Computed values

Compound  Space group  Case  Method  Result
Br2CaI2Rb2  No. 139  -  r2SCAN  polycrystalline shear modulus in the Voigt-Reuss-Hill approximation 7.30 GPa; VRH-averaged elastic modulus E 18.90 GPa; single-crystal elastic constant C11 36.78 GPa; single-crystal elastic constant C12 6.53 GPa; single-crystal elastic constant C13 6.25 GPa
RhSbS  Pmn21  on the lattice of RhAsS  r2SCAN  polycrystalline shear modulus in the Voigt-Reuss-Hill approximation 82.64 GPa; VRH-averaged elastic modulus E 221.7 GPa; Poisson's ratio (Hill) 0.342; polycrystalline longitudinal sound velocity 6.377 km s⁻¹; aggregate shear-wave velocity VS 3.128 km s⁻¹
Br6InTl  No. 148  -  SevenNet-0 (machine-learned potential)  polycrystalline shear modulus in the Voigt-Reuss-Hill approximation 6.54 GPa; VRH-averaged elastic modulus E 14.63 GPa; single-crystal elastic constant C11 10.22 GPa; single-crystal elastic constant C12 -0.64 GPa; single-crystal elastic constant C13 6.09 GPa; single-crystal elastic constant C33 29.12 GPa
AlFe5Mn2  No. 139  -  MACE-MPA-0 (machine-learned potential)  polycrystalline shear modulus in the Voigt-Reuss-Hill approximation 71.91 GPa; VRH-averaged elastic modulus E 184.4 GPa; single-crystal elastic constant C11 281.3 GPa; single-crystal elastic constant C12 25.21 GPa; single-crystal elastic constant C13 127.4 GPa; single-crystal elastic constant C33 154.8 GPa